DFT results

* LaAg2Sn2 intermetallic (No. 139), (100) slab, 6.8 Å slab: HSE12 (remark: doubtful) electronic density of states near the Fermi level (within about 0.2 eV) 0.319 states/eV per atom
* Ag2CuSiS4 (No. 82), Sb_Si center, 1 of 4 replaced: rVV10 (remark: doubtful: it includes the strain energy of another functional's geometry) energy of substitution 1.58 eV
* TaMo10 intermetallic (No. 12): DFT-r2SCAN minimum atomic pair distance r_min 2.702 angstrom
* Ba2LaTaO6 (R-3), Ir substituting for Ta, 1 in 4: vdW-DF-cx cell spin magnetic moment 2 μ_B, largest atomic spin magnetic moment 1.081 μ_B
* Co4PtNi3 intermetallic (No. 160): DFT-r2SCAN computed electronic band gap 0.00 eV
* Mg2Sc2Zr intermetallic, (001) film, ~11 Å thick, indexed on the ordered crystal's axes: DFT-PBEsol unit-cell edge length a 3.217 angstrom, mean distance to the closest neighbouring atom 3.146 angstrom, separation of the outermost nuclei along the surface normal 8.703 angstrom
* AgSbHF5 (No. 107): DFT-r2SCAN heat of formation -1.83 eV atom⁻¹
* MgBi2O6 (P42/mnm), Sc substituting for Bi, 1 in 8: r2SCAN+rVV10 (remark: doubtful) energy of substitution -3.44 eV
* La2ZnSi (lanthanum zinc silicide) (No. 11), (010) slab, 10.3 Å slab: DFT-PBEsol electronic density of states near the Fermi level (within about 0.2 eV) 0.987 states/eV per atom
* Ba2Zn2Al (C2/m), (010) surface, 7.4 Å film: DFT-HSE06 (remark: doubtful: it includes the strain energy of another functional's geometry) surface formation energy 0.49 J m-2
* Sc2Zr3Zn2 intermetallic (No. 160): DFT-HSE06 computed electronic band gap 0.00 eV
* barium, (0001) film, ~14 Å thick: DFT-PBEsol electronic density of states near the Fermi level (within about 0.2 eV) 1.782 states/eV per atom
* Fr2PdBr6 (Fm-3m): DFT-HSE06 computed electronic band gap 1.92 eV
* Ti4C3O (No. 65), Ge_C center (site 2 of 2), 1 of 12 replaced: OFR2 (remark: doubtful: it includes the strain energy of another functional's geometry) energy of substitution 3.92 eV
* MgPd3Cu2 intermetallic, (10-10) film, slab thickness ca. 7 Å, Miller indices {211} in the underlying cubic lattice, Ni substitution at the outermost Cu positions: DFT-r2SCAN (remark: doubtful: the cell isn't fully relaxed) electronic density of states near the Fermi level (within about 0.2 eV) 0.442 states/eV per atom, degree of spin polarisation around EF -39.43 %, largest atomic spin magnetic moment 1.181 μ_B
* Pb3S2Br2, (001) film, thickness ≈ 8 Å, indices referred to the ordered cell, I substituted for the outermost Br: optB86b-vdW ionization potential (IP) 5.50 eV